Simulation summary

tetrataenite (NiFe), (110) face, 10.5 Å film by GGA-PBE → density of states within about 0.2 eV of the Fermi level 0.845 states/eV per atom, largest spin moment on one atom 2.936 μB
NiCu5 (P4/mmm), (110) surface, 5.3 Å film by GGA-PBEsol (remark: doubtful) → density of states within about 0.2 eV of the Fermi level 0.575 states/eV per atom
tetragonal RuFe2Ni (P4/mmm) by r²SCAN → density of states within about 0.2 eV of the Fermi level 0.925 states/eV per atom, mean Fermi velocity 2.524 10⁵ m/s, spin polarisation near the Fermi level -46.72 %, largest spin moment on one atom 3.245 μB
Nb, (111) thin film, about 10 Å thick, with Ti for the outermost Nb by revPBE → density of states within about 0.2 eV of the Fermi level 1.520 states/eV per atom
body-centered cubic Ta (110), 18.8 Å film by GGA-PBEsol → density of states within about 0.2 eV of the Fermi level 1.358 states/eV per atom
orthorhombic Pt2GeSi (Pmn2_1) by GGA-PBEsol → density of states within about 0.2 eV of the Fermi level 0.234 states/eV per atom
TiC, (001) thin film, about 13 Å thick by GGA-PBEsol → density of states within about 0.2 eV of the Fermi level 0.143 states/eV per atom
orthorhombic AuCuSn2 (010) (Pnnm), 7.3 Å film by GGA-PBEsol → density of states within about 0.2 eV of the Fermi level 0.510 states/eV per atom
tetragonal Sr2CuO4 (001) (I4/mmm), 6.2 Å film by PBE+D3(BJ) (remark: doubtful) → density of states within about 0.2 eV of the Fermi level 0.430 states/eV per atom
dhcp Al (0001) (P6_3/mmc), 4.7 Å film by GGA-PBEsol (remark: doubtful) → density of states within about 0.2 eV of the Fermi level 0.601 states/eV per atom
tetragonal WP (I4_1md) by r²SCAN → density of states within about 0.2 eV of the Fermi level 0.497 states/eV per atom, mean Fermi velocity 5.056 10⁵ m/s
rhombohedral SnCdTe2 (11-20) (R-3m), 6.5 Å film by DFT-LDA → density of states within about 0.2 eV of the Fermi level 0.341 states/eV per atom